Calculated properties

| Compound | Symmetry | System | Theory | Remark | Result |
|---|---|---|---|---|---|
| single Cu atom adsorbed at the B step edge (triangular microfacet) of Rh(111) | - | - | transition-state theory on PBEsol | the same calculation in r2SCAN+rVV10 missed its lab check on barriers | rate constant k(25 °C) per path for descent of the step by hopping 1000 s⁻¹; rate constant k(100 °C) per path for descent of the step by hopping 76000 s⁻¹; rate constant k(250 °C) per path for descent of the step by hopping 1e+07 s⁻¹; rate constant k(400 °C) per path for descent of the step by hopping 1.5e+08 s⁻¹ |
| Ru(0001), with a full layer of H in fcc hollows | - | surface Ru atom (bonded to 2 H and 9 Ru, and to C of the adsorbate; 0.1 Å above the adsorbate-free surface's top heavy atom) beside intact adsorbed 3-hexyne, coverage 0.99 per nm² | RPBE ΔSCF on r²SCAN+rVV10 geometries | its lab check passed, but had no case like this; at best metastable, as a reacted form is lower; a bond of the surface opens | ruthenium 3d5/2 electron binding energy below the Fermi level after calibration against a single experimental peak 279.95 eV; Ru 3d5/2 CLS relative to the substrate component -0.04 eV |
| amorphous In-Ga oxide (In:Ga = 3:1) | - | O atom (bonded to 3 In and 1 Ga; 2.72 Å from the defect) at an O vacancy holding one H (charge -1; as H on metal; the missing O was bonded to 3 In and 1 Ga; nearest metals In at 2.0 Å, Ga at 2.1 Å, In at 2.5 Å, In at 3.3 Å and In at 3.6 Å) | HSE06 on r²SCAN geometries | such values missed their lab check; a learned potential made the glass; it may ionize in a larger cell; metals trap two of the electrons, and in HSE06 such forms are almost never as stable as charge +1; includes a lasting rearrangement of the glass | nuclear quadrupole coupling constant C_Q of ¹⁷O -2.95 MHz |
| AlN(10-10) slab with a single H adsorbed on every top-layer N and a single NH2 on every top-layer Al | - | band of the Al-N stretch of NH2 bonded to Al (mixed with the motion of the slab's own bonds; one mode per cell) at the reacting site after the step N-H* + Hf(NMe2)4 → N-Hf(NMe2)3* + HNMe2, cell area 0.9 nm² | GGA-PBEsol | the product may have lower forms | vibrational frequency in the harmonic approximation 698 cm⁻¹ |
| the gas-phase reaction AlCl2(NEt2) → AlCl(NEt2) + Cl | - | - | CCSD(T)//PBE0-D3(BJ) | not checked against measurements | bond dissociation enthalpy at 298 K 493.5 kJ/mol |
| a-In–Ga–Zn–O with cation ratio In:Ga:Zn = 1:4:1 | - | O atom (bonded to 2 Ga and 1 Zn; 3.84 Å from the defect) at interstitial H (charge -1; as H on metal; nearest metals Zn at 1.6 Å, Ga at 1.8 Å, Ga at 2.7 Å, Ga at 3.4 Å and Ga at 3.4 Å) | LAK on r²SCAN geometries | such values missed their lab check; a learned potential made the glass; usually not the lowest form at this charge | nuclear quadrupole coupling constant C_Q of ¹⁷O 4.83 MHz |
| a-In-Ga-Zn-O (In:Ga:Zn = 1:2:1) containing an H_i defect | - | sample mean | DD-PBE0 + transition-state theory with r²SCAN prefactors | a learned potential made the glass; the activation energy is too high, to judge by measurements | common logarithm of the defect's effective diffusion coefficient in cm² s⁻¹, 100 °C, EF = EC, trapping at charge -1 included -21.3; common logarithm of the defect's effective diffusion coefficient in cm² s⁻¹, 200 °C, EF = EC, trapping at charge -1 included -17.1; common logarithm of the defect's effective diffusion coefficient in cm² s⁻¹, 300 °C, EF = EC, trapping at charge -1 included -14.3; common logarithm of the defect's effective diffusion coefficient in cm² s⁻¹, 400 °C, EF = EC, trapping at charge -1 included -12.4 |
| P42/nmc ZrO2 containing 12.5 cation% La, 6.25 cation% Si and compensating vacancies on 3.12% of O sites | - | stress-free, Zr26La4Si2O62 SQS supercell, one configuration | HSE | not checked against measurements; the tetragonal cell is distorted, and is tetragonal only on average | min(apc, bpc, cpc) 5.150 Å; intermediate-length cell edge in the pseudocubic setting 5.197 Å; longest pseudocubic axis 5.206 Å |
| Mo substituting for Ru at the Σ5 (310)[001] symmetric tilt grain boundary in CsCl-type RuAl | - | substituting on the most open Ru site, one solute atom per 0.84 nm² | r²SCAN | not checked against measurements | bulk-to-segregation-site energy difference for the solute, substitutional in bulk RuAl as reference (negative = exothermic segregation) -1.17 eV |
| sinoite (disilicon dinitride oxide) | - | complex formed by a H interstitial defect and a vacant N site (H_i–Va_N), charge -1, spin 1/2, about C1 symmetry, nucleus: Si with 1 O at 1.63 Å and 3 N at 1.72 to 1.73 Å, 3.13 Å from the atom with the most spin | DD-PBE0 on HSE06 geometries | this charge is never the stable one | atomic spin population (Voronoi partitioning) 0.015 electrons |
| polar orthorhombic (Pca21) HfO2 with Zr on 25% of the cation sites, with the dopants filling adjacent cation planes in turn, normal to the polar phase's c axis | - | stress-free, Hf24Zr8O64 cell, single domain, axis 1 the long one and 3 along the polarization as counted from fluorite | LDA | not checked against measurements | elastic constant C11 426 GPa; elastic constant C22 414 GPa; elastic constant C33 396 GPa; elastic constant C23 139 GPa; elastic constant C13 134 GPa; elastic constant C12 172 GPa |
| beta-trisilicon tetranitride | - | substitutional Sb impurity at the Si site (SbSi), total magnetic moment 0 μB for q = -1 and 1 μB for q = -2 | HISS | it has rearranged away from the named sites | mass-weighted structural difference ΔQ = (Σ mi ΔR_i²)^½ between charge states -1 and -2 2.63 amu^½ Å; maximum displacement of any atom between the q = -1 and q = -2 geometries 0.21 Å |
| monoclinic HfO2 | P21/c | Si on Hf's site next to interstitial O, charge -1, spin 1/2, about C1 symmetry, nucleus: Hf with 8 O at 2.06 to 2.37 Å, 2.16 Å from the atom with the most spin | HSE | this charge is never the stable one; the isotropic part lacks core polarization | A_iso(¹⁷⁷Hf) -18.7 MHz; ¹⁷⁷Hf anisotropic hyperfine parameter b (A∥ = a + 2b) -0.56 MHz |
| amorphous InGaZnO4 cooled from the melt at 270 K/ps | - | O atom (neighbours Zn at 2.07 Å (which has 4 O), In at 2.12 Å (6 O), In at 2.15 Å (6 O), In at 2.17 Å (5 O)), quenched, defect-free, sample ID 5 | LAK ΔSCF on r²SCAN geometries | not checked against measurements; a learned potential made the glass | O 1s chemical shift in binding energy, referenced to the average of all O sites in the defect-free film 0.01 eV |
| short-circuited Ta(111)/wurtzite AlN(0001)/Ta(111) capacitor | - | thickness 8 cation planes, bcc-Ta strained in plane to the ferroelectric, atomically sharp interfaces, monodomain | TASK on r²SCAN+rVV10 geometries | the same calculation in HSE06 missed its lab check; an electrode reconstructed | Φn (P pointing away from the interface) 3.26 eV; electron SBH at the interface on the head side of the polarization vector 3.43 eV; hole barrier height for polarization directed away from the interface 2.75 eV; Schottky barrier for holes ΦBp (P toward the contact) 2.59 eV |
| uncovered (110) face of molybdenum | - | C atom (in CH2O; bonded to 2 H and O, and to 2 Mo of the surface) of the adsorbed product of the step OMe* → H2C=O* + H* (earlier: OMe is adsorbed alone), surface coverage 0.89 nm⁻² | RPBE ΔSCF on r²SCAN+rVV10 geometries | not checked against measurements; the product may have lower forms | core-level C 1s binding-energy shift (relative to C bonded to 3 H and O in gaseous MeOH, after adding the adsorbate-free surface's work function) -2.69 eV |
| interstitial Mo impurity in hydrogenated silicon nitride dielectric (amorphous SiN:H, [H] = 20 at.%) | - | energetically preferred site of each cell, arithmetic mean over cells | DD-PBE0 on r²SCAN geometries | not checked against measurements; the glass is a bond-switching model | double donor level (+2/+1) above Ev 1.93 eV |
| the gas-phase reaction GeH3Me → GeH2 + CH4 | - | - | transition-state theory on ωB97M(2)//PBE0-D3(BJ) | not checked against measurements | log10 k∞ (s⁻¹) at 200 °C -15.0; log10 k∞ (s⁻¹) at 300 °C -9.9; log10 k∞ (s⁻¹) at 400 °C -6.4 |
| ferroelectric LiTaO3 | R3c | N on O's site | HSE | - | nearest-neighbour N–O distance, charge state +5 1.24 Å; Δr(N) from the lattice site, q = +5 1.51 Å; nearest-neighbour N–O distance, charge state +4 1.35 Å; Δr(N) from the lattice site, q = +4 1.54 Å; nearest-neighbour N–Ta distance, charge state -1 1.87 Å; Δr(N) from the lattice site, q = -1 0.04 Å |
| Al0.75Sc0.25N (wurtzite), Ga content 16.7% of cation sites | - | (0001) layer biaxially strained by 0%, one Al28Sc12Ga8N48 quasirandom cell, no configurational averaging | r²SCAN+rVV10 | - | crystallographic density 3.833 g/cm3; effective polar phonon frequency perpendicular to c 607 cm⁻¹; effective polar phonon frequency along the c axis 512 cm⁻¹ |
| aqueous cleavage of the Si-O bond of SiF-O at a corner of the cage Si4O6, whose other corners bear H (a cluster model of SiO2) by water | - | 3 additional explicit water molecules, pure water, associative mechanism | ωB97M-V/C-PCM//B3LYP-D4 | this method missed its lab check; the change with temperature is unreliable | per-bond log10 TST rate (rate in s⁻¹) in water alone at T = 80 °C 6.2; per-bond log10 TST rate (rate in s⁻¹) in water alone at T = 160 °C 5.8 |
| rock-salt hafnium(IV) carbide | Fm-3m | r2SCAN-optimized geometry | HSE06 + Boltzmann transport with a constant mean free path | the same calculation in r2SCAN missed its lab check; the mean Hall coefficient's sign depends on the scattering that is assumed | initial slope dρ_H/dB of the ordinary Hall resistivity at 295 K (negative if electron-like) -4.91 ×10⁻¹⁰ m³/C |
| the gas-phase dissociative electron attachment e⁻ + CH2Br2 → CH2Br + Br⁻ | - | - | B2GP-PLYP-D3(BJ)//ωB97X-D3(BJ) | not checked against measurements | reaction threshold energy from thermochemistry at 0 K -0.55 eV |
| gas-phase ligand exchange Pt(CH3)2(cod) + AlH3 → PtH(CH3)(cod) + AlH2(CH3) | - | cod: 1,5-cyclooctadiene | ωB97M-V//ωB97X-D3(BJ) | - | Eckart tunnelling factor κ at 100 °C for the highest TS 1; Eckart tunnelling factor κ at 200 °C for the highest TS 1; Eckart tunnelling factor κ at 300 °C for the highest TS 1; Eckart tunnelling factor κ at 400 °C for the highest TS 1 |
| a-In–Ga–Zn–O with cation ratio In:Ga:Zn = 2:1:1 | - | O atom (bonded to 1 Ga and 2 Zn; 3.99 Å from the defect) at interstitial H (charge +1; as a hydroxyl; nearest metals In at 2.6 Å, In at 2.7 Å, In at 2.7 Å, Zn at 2.8 Å and Ga at 3.2 Å) | LAK on r²SCAN geometries | such values missed their lab check; a learned potential made the glass | nuclear quadrupole coupling constant C_Q of ¹⁷O -4.46 MHz |
| an extra Ru atom in amorphous Ru80P20 | - | relaxed from the largest voids, mean over sites | r²SCAN | a learned potential made the glass | Bader partial charge of ruthenium at the transition state of the lowest-activation-energy hop 0.05 e; Bader volume of Ru at the saddle point of the lowest-barrier hop 14.0 Å^3; m_Ru at the transition state (TS) of the lowest-barrier hop 0.0 μ_B; nearest-neighbor distance of Ru at the saddle point of the lowest-barrier hop 2.29 Å |
| amorphous organosilicate dielectric (SiCOH) containing one -CH3 group per silicon atom (simulated as Si22C22O33H66) | - | reaction Si-CH3 + HCl → Si-Cl + CH4 of one molecule with one Si-CH3 bond, scission of one 1.85 Å bond chosen for its low-lying transition state, with 2 O and 2 C around the attacked silicon and 3 H and 1 Si around the leaving carbon, whose other bonds lie 111°, 111° and 113° from it | rev-vdW-DF2 on r²SCAN+rVV10 geometries | barely checked against measurements; the glass is a bond-switching model; probably about 0.2 eV too low, to judge by coupled cluster on molecules | transition-state energy relative to the gas-phase molecule and pristine glass 1.15 eV; Ea (from the molecule's lowest state next to the bond) 1.48 eV |
| interstitial O near the Si(110)/SiO2 interface | - | bonded to 3 Si (charge +2) or 2 Si (charge 0), 0.3 Å into Si from interface 1 | HSE | one site in one model; its depth differs with its charge; this method missed its lab check | isotropic 29Si hyperfine parameter at the most spin-polarized atom in charge state +1 -402.1 MHz |
| wurtzite ZnO doped with Si (2.08% of cation sites), charge-compensated by cation vacancies (2.08% of cation sites) | - | stress-free, Zn46SiO48 SQS supercell, one configuration | r²SCAN+rVV10 | not checked against measurements | static dielectric constant perpendicular to c at fixed strain 8.95; static dielectric constant along c at fixed strain 9.83 |
| α-quartz silicon(IV) oxide | - | complex formed by a substitutional P impurity at the Si site and a substitutional C impurity at the O site (PSi–CO), charge 0, spin 1/2, about C1 symmetry, nucleus: C with 1 P at 1.64 Å and 1 Si at 1.77 Å, part of the defect and with the most spin | DD-PBE0 on HSE06 geometries | - | ¹³C Fermi contact term a 63.9 MHz; dipolar part of the ¹³C hyperfine interaction, (A∥ − A_iso)/2 65.9 MHz; atomic spin population (Voronoi partitioning) 0.801 electrons |
| Si(100)-(2×1), with one H on each dimer atom | - | etch step (*Si)2SiF2 + HF(g) + NH3(g) → (*Si)SiF3 + *SiH + NH3(g) (HF breaking the Si-Si back bond, with NH3 as the proton's relay; once the site has reacted with 1 HF), 1.18 nm² cell | ωB97M-V//r²SCAN+rVV10 with a CCSD(T) cluster correction | not checked against measurements | co-adsorption energy of both molecules before reaction (negative if bound) -0.87 eV; net reaction energy including product desorption, relative to the separated reactants -1.27 eV; E(adsorbed products) − E(separated reactants) -1.51 eV; desorption energy of the gaseous reaction product 0.24 eV |
| Hf0.5Zr0.5O2 with the monoclinic P21/c crystal structure | - | on a (011) polar-phase template at -3% epitaxial strain, in its own energetically favored orientation, one Hf16Zr16O64 quasirandom configuration | r²SCAN+rVV10 | - | crystallographic density 7.911 g/cm3; effective polar optical phonon frequency 335 cm⁻¹ |